Calculated properties

Task: estimate the r2SCAN+rVV10 result for the reaction Al(CF3COO)* + F* + CF3COOH(g) → Al(CF3COO)2* + HF(g) at the added Al atom (originally bonded to 5 F) on α-AlF$_{3}$(01$\bar{1}$2) + 1 AlF$_{3}$ (surface area of 1.92 nm² per cell) (remark: not checked against measurements; a state may be metastable).
Answer: reaction energy of the ligand's uptake -0.91 eV